Calculations on the (100) surface of Mg2RhPt (space group Fm-3m) (ending in RhPt over 2 Mg) with DFT (r2SCAN) yield a workfunction of 4.41 eV. With DFT (r2SCAN), we obtain for the (0001) surface of LaIr3B2 (space group P6/mmm) (ending in half a plane of Ir over LaB2) a workfunction of 4.25 eV. Calculations on the (021) surface of Co6GaAl5 (space group Cmmm) (ending in half a plane of Co over Ga) with DFT (r2SCAN) yield a workfunction of 4.51 eV. Calculations on the (001) surface of Y2PdSi3 (space group Fmmm) (ending in half a plane of Y over 2 Si) with DFT (r2SCAN) yield a workfunction of 2.93 eV. Calculations on the (001) surface of strontium magnesium indium germanide SrMg2InGe (space group #107) (outermost layer half a layer of Sr, subsurface In) with DFT (r2SCAN) yield a workfunction of 3.05 eV. With DFT (r2SCAN), we obtain for the (110) surface of copper indium oxide Cu2InO4 (space group #88) (outermost layer O, subsurface 2 Cu) a workfunction of 5.94 eV. With DFT (r2SCAN), we obtain for the (100) surface of Zr-Co-In compound Zr2Co2In (space group #127) (outermost layer Zr, subsurface Co) a workfunction of 3.67 eV. With DFT (r2SCAN), we obtain for the (010) surface of Sr2GdO4 (space group Pbam) (ending in O over Gd) a workfunction of 5.00 eV. Calculations on the (111) surface of rock-salt YTe (outermost layer half a layer of Te, subsurface Y) with r2SCAN+rVV10 yield a workfunction of 4.33 eV. Calculations on the (100) surface of ZnVSF5 (space group P-1) (ending in half a plane of F over S) with DFT (r2SCAN) yield a workfunction of 5.07 eV. With DFT (r2SCAN), we obtain for the (111) surface of CsCl-type LiHg (outermost layer Hg, subsurface Li) a workfunction of 3.81 eV. Calculations on the (0001) surface of Y-Rh-Sn compound YRhSn (space group #189) (outermost layer Rh2Sn3, subsurface Y3Rh) with DFT (r2SCAN) yield a workfunction of 4.52 eV. Calculations on the (311) surface of YMgNi4 (space group F-43m) (ending in Ni over Y) with DFT (r2SCAN) yield a workfunction of 3.66 eV. Calculations on the (100) surface of V-Cr-Ga compound VCr2Ga (space group #40) (outermost layer VCrGa, subsurface Cr) with DFT (r2SCAN) yield a workfunction of 4.65 eV. Calculations on the (100) surface of ErPtSb (space group F-43m) (ending in ErSb over Pt) with DFT (r2SCAN) yield a workfunction of 3.08 eV. With DFT (r2SCAN), we obtain for the (011) surface of Ba-Rh-In compound BaRh2In5 (space group #71) (outermost layer Ba, subsurface In) a workfunction of 2.30 eV. Calculations on the (110) surface of Tb-Fe-Ga compound Tb4FeGa12 (space group #229) (outermost layer half a layer of Ga, subsurface 2 Ga and Tb2FeGa2) with DFT (r2SCAN) yield a workfunction of 4.20 eV. Calculations on the (110) surface of Nb2FeB2 (space group P4/mbm) (ending in half a plane of B over Nb) with DFT (r2SCAN) yield a workfunction of 4.41 eV. With DFT (r2SCAN), we obtain for the (110) surface of ZnNi2O4 (space group I41/a) (ending in Zn over O) a workfunction of 4.52 eV. With DFT (r2SCAN), we obtain for the (001) surface of terbium molybdenum silicide Tb2Mo3Si4 (space group #14) (outermost layer Mo, subsurface Tb) a workfunction of 3.48 eV. Calculations on the (10-10) surface of Mo-Al compound MoAl5 (space group #182) (outermost layer half a layer of Al, subsurface MoAl3) with DFT (r2SCAN) yield a workfunction of 4.24 eV. With DFT (r2SCAN), we obtain for the (110) surface of orthorhombic Fe3B (outermost layer FeB, subsurface 2 Fe) a workfunction of 4.61 eV. Calculations on the (10-10) surface of Hf-Co-Ga compound HfCoGa (space group #189) (outermost layer half a layer of HfCoGa, subsurface Ga) with DFT (r2SCAN) yield a workfunction of 4.11 eV. With DFT (r2SCAN), we obtain for the (103) surface of YRh2GeSi (space group #107) (outermost layer Rh, subsurface Si) a workfunction of 4.28 eV.